At the r²SCAN level, Fe2S3 (Imm2) shows a mass per unit volume of 3.25 g/cc and an atomisation energy per atom of 4.11 eV/atom. In experiments on Fe2S3 (cubic), the density is 4.246 g/cm³. At the vdW-DF3-opt2 level, Ag2SnBr6 (R-3) shows a mass per unit volume of 5.37 g/cc and a signed distance to the hull of all other phases (positive above) of -24 meV per atom. At the r²SCAN level, TiCrBe2 (P4/mmm) shows a mass per unit volume of 4.19 g/cc, a signed distance to the hull of all other phases (positive above) of 204 meV per atom, an atomisation energy per atom of 3.94 eV/atom and a density of states at the Fermi level of 0.46 per eV per atom. According to r²SCAN, Mn8FeGe (I41/amd) has a mass per unit volume of 6.76 g/cc, an atomisation energy per atom of 3.48 eV/atom and a density of states at the Fermi level of 0.51 per eV per atom. According to r2SCAN+rVV10, layered perovskite potassium tetrafluorozincate has a mass per unit volume of 3.47 g/cc, a signed distance to the hull of all other phases (positive above) of -3 meV per atom and an atomisation energy per atom of 3.92 eV/atom. According to r2SCAN+U, BaCo2O4 (I-4) has a mass per unit volume of 4.66 g/cc. At the r²SCAN level, Ca2YGe2Si2 (P-4m2) shows a mass per unit volume of 3.97 g/cc, a signed distance to the hull of all other phases (positive above) of 59 meV per atom, an atomisation energy per atom of 4.27 eV/atom and a density of states at the Fermi level of 0.44 per eV per atom. According to r²SCAN, KPaO3 (Pm-3m) has a mass per unit volume of 6.39 g/cc, a signed distance to the hull of all other phases (positive above) of -63 meV per atom and an atomisation energy per atom of 6.52 eV/atom. At the r²SCAN level, NiGaSi (I4/mmm) shows a mass per unit volume of 6.30 g/cc, a signed distance to the hull of all other phases (positive above) of 41 meV per atom, an atomisation energy per atom of 4.39 eV/atom and a density of states at the Fermi level of 0.23 per eV per atom. At the r2SCAN+rVV10 level, TlPbBr3 (Cmcm) shows a mass per unit volume of 6.38 g/cc, a signed distance to the hull of all other phases (positive above) of 17 meV per atom and an atomisation energy per atom of 3.00 eV/atom. According to r²SCAN, ordered Cs0.75K1.25O (Cm) (spin polarisation off) has a mass per unit volume of 3.47 g/cc and an atomisation energy per atom of 2.60 eV/atom. According to PBE, La3W2N7 (I4/mmm) has a mass per unit volume of 8.81 g/cc, a signed distance to the hull of all other phases (positive above) of 2 meV per atom, an atomisation energy per atom of 6.58 eV/atom and a density of states at the Fermi level of 0.16 per eV per atom. At the r²SCAN level, PaPt2AlSi (P4/nmm) shows a mass per unit volume of 12.70 g/cc, an atomisation energy per atom of 6.26 eV/atom and a density of states at the Fermi level of 0.549 per eV per atom. According to r²SCAN, Na2MnH2O (Cmc21) has a mass per unit volume of 2.22 g/cc, a signed distance to the hull of all other phases (positive above) of 53 meV per atom and an atomisation energy per atom of 2.94 eV/atom. According to r²SCAN, Ta2Zn3Al (R-3m) has a mass per unit volume of 10.98 g/cc, an atomisation energy per atom of 4.24 eV/atom and a density of states at the Fermi level of 0.383 per eV per atom. At the r²SCAN level, rutile-type iron dioxide shows a mass per unit volume of 4.89 g/cc.